{"compound": "half-Heusler HfIrSb", "space_group": "F-43m", "system": "(110) surface", "method": "HSE06, as a correction to r2SCAN+rVV10", "ionisation energy by HSE06 at the most stable face [eV]": 4.45, "electron affinity by HSE06 [eV]": 2.68}
{"compound": "AgVO2(OH)2", "space_group": "C2/c", "method": "r2SCAN+rVV10", "density [g/cm³]": 4.45, "energy above competing phases [meV/atom]": 84, "cohesive energy [eV/atom]": 4.51}
{"compound": "RaGeSi5N8", "space_group": "Pmn2_1", "system": "substitutional Al impurity at the Si site", "method": "the study of a defect (r2SCAN, against HSE06's band edges, with one trapped carrier's self-interaction removed)", "defect's formation energy in mid-gap, under the growth that favours it [eV]": -0.43}
{"compound": "Ti15Ga5Sn4", "space_group": "Ima2", "method": "DFT (r2SCAN)", "formation energy [eV per atom]": -0.47}